Computed values

r²SCAN+rVV10 with HSE06 band edges gives AcBr3(10-11) on tetragonal BaTiO3(100) a valence-band offset (film minus the substrate) of 0.628 eV and a conduction-band offset (film minus the substrate) of 2.27 eV. r²SCAN+rVV10 gives Mo2N(100) on hexagonal YSi2(10-10) a W_sep of 3.39 J m⁻², a shortest nearest-neighbour distance across the interface of 1.95 angstrom and a Φ(film) − Φ(substrate) of -0.511 eV. r²SCAN+rVV10 with HSE06 band edges gives OsAl2(001) on t-HfO2(001) a valence-band offset (film minus the substrate) of 4.39 eV and a conduction-band offset (film minus the substrate) of -0.884 eV. r²SCAN with HSE06 band edges predicts that a Mg/CdSe(0001) Schottky contact (remark: this method failed a lab check: a barrier's change between two contacts on one III–V crystal; this method failed a lab check: a barrier's change between two nitrides or other such compounds on Si or Ge) has an n-type Schottky barrier of -0.297 eV and a p-type Schottky barrier of 1.71 eV. r²SCAN+rVV10 gives Ni3Sn4(001) on ZrIr3(100) a W_sep of 4.50 J m⁻², a shortest nearest-neighbour distance across the interface of 2.62 angstrom and a Φ(film) − Φ(substrate) of -0.693 eV. HSE06 + SOC gives the Si1−xGex (x = 0.15625)/Si0.59375Ge0.28125Sn0.125 heterojunction on Si(001) a conduction-band offset (second layer minus the first layer) of 0.0255 eV, a valence-band offset (first layer minus the second layer) of -0.551 eV, a theoretical bandgap of the first layer of 1.00 eV and a theoretical bandgap of the second layer of 0.475 eV. r²SCAN predicts that the a-HfO2–Co3Ni interface (remark: a learned potential made the glass) has a metal work function after separation from the dielectric of 4.35 eV and an unrelaxed W_sep of 2.01 J m⁻². r²SCAN+rVV10 predicts that double-layer Li2Pt(OH)6 (remark: this method failed a lab check: normal stiffness) has an out-of-plane interlayer force constant per unit area of 226 GPa/nm. r²SCAN+rVV10 predicts that Xe(100) on Ba3P4(010), lattice match 3 has a W_sep of 0.145 J m⁻², a shortest nearest-neighbour distance across the interface of 3.81 angstrom and an interfacial dipole energy of -0.225 eV. r²SCAN+rVV10 predicts that TiN(100) on GeSe(100) has a shortest nearest-neighbour distance across the interface of 2.83 angstrom and an interfacial dipole energy of -0.979 eV. r²SCAN+rVV10 with HSE06 band edges gives Ta(100)/monoclinic BiVO4(010) (remark: this method failed a lab check: a barrier's change between two metals on one substrate) an n-type Schottky barrier of 0.591 eV and a p-type Schottky barrier of 2.55 eV. r²SCAN+rVV10 predicts that Re(0001) on trigonal SiO2(01-11) has a shortest nearest-neighbour distance across the interface of 2.05 angstrom and an interfacial dipole energy of 0.482 eV. HSE06 + SOC predicts that In0.625Ga0.375As0.125P0.875/In0.5Al0.375Ga0.125As on In0.625Al0.375As(001) has a conduction-band offset (second layer minus the first layer) of 0.0180 eV, a valence-band offset (first layer minus the second layer) of -0.0344 eV, a theoretical bandgap of the first layer of 1.13 eV and a theoretical bandgap of the second layer of 1.12 eV. r²SCAN+rVV10 gives TiH2(101) on Ca2Al2O5(110) (remark: this method failed a lab check: work of separation) a W_sep of 0.992 J m⁻². r²SCAN+rVV10 predicts that P21/m In6S7(001) on P63mc BeO(10-10) has a W_sep of 0.566 J m⁻², a shortest nearest-neighbour distance across the interface of 2.26 angstrom and an interfacial dipole energy of -0.176 eV. r²SCAN+rVV10 predicts that F-43m ZnS(110) on Fd-3m Si(100), fit 3 has a W_sep of 1.30 J m⁻², a shortest nearest-neighbour distance across the interface of 2.28 angstrom and an interfacial dipole energy of -0.248 eV.